DFT results

Ru substituting for Cu at the (112)[1-10] symmetric tilt grain boundary in θ-CuAl2, substituting on the most compressed Cu site, one solute atom per 0.83 nm²
functional: DFT (r2SCAN)
remark: not checked against measurements
energy change on moving the solute from a substitutional site in bulk CuAl2 to the segregation site: -0.55 eV

gas-phase ligand exchange Ru(acac)2(CO)2 + SiH2I2 → Ru(acac)I(CO)2 + SiH2IOC(CH3)(CHC(CH3)(O)), acac: acetylacetonate
functional: transition-state theory with Eckart tunneling on ωB97M-V//ωB97X-D3(BJ) (ωB97X-V for some structures)
remark: not checked against measurements
log10(k∞/k_coll) at 100 °C: -14.8
log10(k∞/k_coll) at 200 °C: -13.1
log10(k∞/k_coll) at 300 °C: -12.0
log10(k∞/k_coll) at 400 °C: -11.2

underdense amorphous InGaZnO4 of density 4.75 g/cm³, In atom (bonded to 4 O; to 5 O without the defect; 2.48 Å from the defect) at an O vacancy (charge +2; the missing O was bonded to 1 In and 3 Zn; nearest metals Zn at 2.0 Å, Zn at 2.5 Å, In at 2.5 Å, Zn at 2.9 Å and Zn at 3.2 Å)
functional: DFT (r2SCAN)
remark: not checked against measurements; a learned potential made the glass; without the cell's charged background, about 0.2 eV higher per unit of positive charge; with the core hole its sign may differ
In 1s binding energy shift without final-state effects, relative to the In average in the defect-free film: 0.44 eV
initial-state indium 1s core-electron binding energy minus that of the same atom without the defect: 0.10 eV

amorphous In-Zn-O with In:Zn = 1:3, O atom (bonded to 2 In and 2 Zn; 3.06 Å from the defect) at an O vacancy (charge +2; the missing O was bonded to 4 Zn; nearest metals Zn at 1.9 Å, Zn at 2.1 Å, Zn at 2.4 Å, Zn at 2.9 Å and Zn at 2.9 Å)
functional: LAK on r2SCAN geometries
remark: such values missed their lab check; a learned potential made the glass
oxygen-17 quadrupolar coupling C_Q: -1.09 MHz

TS2 for cleavage of the Hf–O bond of the HfO2 model cluster Hf(OH)3-OHf(OH)3 by HF in water, no further explicit waters, etchant at 1 mol/L, a path on which the metal first binds the new group; at this point: H transfer
functional: ωB97M-V/SMD//B3LYP-D4
bond order (Wiberg) of the Hf–O linkage to the departing fragment: 0.47
IAO atomic charge at the Hf centre: 1.88 e
leaving-oxygen IAO charge: -0.85 e

inward diffusive transport of boron at the stepped (10-15)-oriented Ru surface, boron at 1.0 atoms per nm², moving from its lowest energy minimum at depths up to 2.15 Å to its lowest at depths of 2.15 to 4.3 Å
functional: RPBE on rescaled rev-vdW-DF2 geometries
remark: not checked against measurements; not the effective barrier, as the route passes a lower minimum that would trap the atom
energy of the saddle point relative to the starting site, without zero-point energy: 2.22 eV

reaction Ru(acac)3* → Ru(acac)2* + acac* on Al-terminated RuAl(100) precovered with 22.3 Ru per nm², 1.61 nm² cell, acac: acetylacetonate
functional: r2SCAN+rVV10//rev-vdW-DF2
remark: the same calculation in rev-vdW-DF2 missed its lab check on clean surfaces' barriers; the barrier may be too high, as the path starts above the reactants' lowest state; may include the slab's own magnetism; the search may have missed a lower arrangement of the layer; the clean surface's value is doubtful; only an estimate, as no saddle converged; it binds differently on the clean surface
transition-state energy relative to that on the clean surface, both referenced to the gas phase: -4.04 eV

metal-ferroelectric-metal stack of (111)-oriented Pca2_1 Hf0.5Zr0.5O2 and Rh(111) electrodes at zero bias, 6 cation planes thick, ordered alloy, fcc Rh strained to fit the film, abrupt single-domain model, polarization counted from cubic fluorite, with 1/2 O added and 1/2 H added for each outermost cation at its top interface, polarized toward the top interface
functional: PBEsol on r2SCAN+rVV10 geometries
remark: not checked against measurements; includes any change in the interface's reconstruction
interface hydroxylation energy vs. O2 and H2 at 0 K, without corrections: -2.77 eV per OH added